Computed values

In4P3Sb [Pmm2], neutral Sb vacancy (V_Sb), 32-atom cell, from the pure elements
functional: r²SCAN+D3(BJ)-ATM
formation energy E_f: 2.05 eV

CaCuPtGe2 (calcium copper platinum germanide) [I-4m2], neutral Ca vacancy (V_Ca), 25-atom cell, from the pure elements
functional: HSE06
remark: doubtful: it includes the strain energy of another functional's geometry
formation energy E_f: 3.51 eV

Mg-Pt-Au compound MgPtAu6 [C2/m], neutral Mg vacancy (V_Mg), 32-atom cell, from the pure elements
functional: GAM
formation energy E_f: 2.03 eV

Zr4NiSi4 (zirconium nickel silicide) [C2/m], neutral Si vacancy (V_Si) (9-fold site), 27-atom cell, from the pure elements
functional: r²SCAN
formation energy E_f: 3.10 eV